{"formula": "otherwise H-passivated Si(110) surface", "case": "reaction Si2H5* → SiH* + SiH4(g) (elimination from an adsorbed fragment; the group's SiH3 leaves with one of its own H atoms) at two bonded surface atoms (Si-Si2H5 and Si-H), in-plane supercell area 1.25 nm²", "xc": "ωB97M-V//r2SCAN+rVV10 with a CCSD(T) cluster correction", "remark": "not checked against measurements; no saddle was found", "activation energy Ea [eV]": 2.28}
{"formula": "β-phase Si3N4(0001) with surface group densities of 6.0 nm⁻² (NH2) and 6.0 nm⁻² (NH)", "case": "reaction N-WF5* + NH3 → N-WF4(NH2)* + HF (co-reactant's ligand exchange; following N-H* + WF6 → N-WF5* + HF; the grafted W is bonded to one N of the surface; one surface proton has also moved), in-plane supercell area 1.50 nm²", "xc": "HSE06-D3(BJ)//r2SCAN+rVV10", "remark": "r2SCAN+rVV10 missed its lab check on barriers", "activation barrier relative to the adsorbed state [eV]": 0.79, "saddle-point energy relative to the separated reactants [eV]": 0.37, "reverse activation energy from the adsorbed products [eV]": 0.30, "effective energy barrier including the desorption step (largest climb from any state to any later state) [eV]": 1.01}
{"formula": "α-cristobalite SiO2(101) with 4.9 single silanols per nm²", "case": "etch step (*O)3Si(OH) + HF(g) + MeOH(g) → (*O)3SiF + CH3OH(g) + H2O(g) (HF replacing OH, with MeOH as the proton's relay), 1.63 nm² cell", "xc": "RPBE//r2SCAN+rVV10", "remark": "r2SCAN+rVV10 missed its lab check on barriers", "activation barrier relative to the adsorbed state [eV]": 1.07, "transition-state energy vs. reactants at infinite separation [eV]": 0.40, "reverse activation energy from the adsorbed products [eV]": 1.30, "overall activation barrier including product desorption (maximum energy increase from any state to a subsequent one) [eV]": 1.07}
{"formula": "otherwise clean Si(001)-2×1, with its top layer of Ge", "case": "reaction GaCH3* → Ga* + CH3* (decomposition of an adsorbed fragment; the group's CH3 moves to a surface Ge atom that is two bonds from its site) bridging the two atoms of one dimer (Ge and Ge), 2.36 nm² cell", "xc": "r2SCAN+rVV10", "remark": "this method missed its lab check on barriers; the surface rearranged as it relaxed", "activation energy from the start of the reaction path [eV]": 0.95, "reverse reaction barrier [eV]": 1.61}
{"formula": "amorphous TiO2 with 4.1 OH per 100 Å² of surface", "case": "reaction O-H* + Mo(cht)(CO)3 → O-Mo(CO)3(cht·H)* (Mo(cht)(CO)3 = tricarbonyl(cycloheptatriene)molybdenum), in-plane cell area 1.46 nm²", "xc": "optB88-vdW//r2SCAN+rVV10", "remark": "r2SCAN+rVV10 missed its lab check on barriers; one patch of a glass that a learned potential made", "activation energy from the adsorbed state [eV]": 0.76, "ETS − E(separated reactants) [eV]": -0.43}
{"formula": "bare Ge(100), with buckled dimers (p(2×2))", "case": "reaction SiH3Cl → SiH3* + Cl*, 1.28 nm² cell", "xc": "r2SCAN+rVV10", "remark": "this method missed its lab check on barriers; a lower path may exist", "activation energy from the adsorbed state [eV]": 0.26, "ETS − E(separated reactants) [eV]": -0.19}
{"formula": "amorphous HfO2 film surface carrying 6.7 fluorine atoms per nm²", "case": "ligand transfer F* + AlCl2(CH3) → Cl* + AlFCl(CH3), which hands Cl to a top Hf atom (originally bonded to 5 F and 1 O), 1.19 nm² slab cell", "xc": "RPBE//r2SCAN+rVV10", "remark": "r2SCAN+rVV10 missed its lab check on barriers; a higher saddle may lie on the way; one patch of a glass that a learned potential made; the surface is metastable, as it has a lower form; this method's largest rise lies between other states", "activation barrier relative to the adsorbed state [eV]": 0.38, "transition-state energy vs. reactants at infinite separation [eV]": -0.49, "reverse activation energy from the adsorbed products [eV]": 0.35, "overall activation barrier including product desorption (maximum energy increase from any state to a subsequent one) [eV]": 0.93}